Q: What does HSE give for a V_O complex with 2 N replacing 2 neighboring O, near the a-HfO2/a-In2O3 interface (1.3 Å into the amorphous In2O3 from interface 1) (remark: one site in one model; shallow levels aren't counted; a nearby site is lower; a lower state of another sort isn't counted)?
A: The equilibrium trap charge state with EF at Ev of a-In2O3 is 4 e and the stable charge q with the Fermi energy at the amorphous In2O3 conduction-band edge is 2 e.